With PBEsol, we obtain for Ge4CuSSe4 (R3m) an energy of formation of -0.21 eV/atom.
Calculations on monoclinic strontium lanthanum oxide SrLaO₄ (Cm) with WC yield an energy of formation of -2.46 eV/atom.
Calculations on tetragonal In₂Al₂AsSb₃ (P-4m2) with PBEsol+D3(BJ) yield a computed band gap of 0.25 eV.
Calculations on K2TiCl6 (P-3m1) with r²SCAN+SOC yield an energy of formation of -2.07 eV/atom. Experiment gives K2TiCl6 (Fm-3m) a formation enthalpy of -2.012 eV/atom.
Calculations on orthorhombic SiS (Cmc2₁) ((010) biaxial strain, ε = +2%) with OFR2 (remark: doubtful: so small a gap may close between the k-points) yield a computed band gap of 0.02 eV.
With HSE06, we obtain for monoclinic MgPbCdZnTe₄ (P2/m) a lowest optical phonon at the zone centre (negative if imaginary) of -68.12 cm⁻¹.
With r2SCAN, we obtain for rhombohedral sodium lithium calcium phosphide Na₂Li₂CaP₂ (R-3m) (lattice parameters set to Na₂Li₂SrP₂ values) a computed smallest direct gap of 1.529 eV.
With AM05, we obtain for trigonal aluminum tungsten oxide Al₂WO₆ (P-31m) a mean electron mass of 1.54 m_e.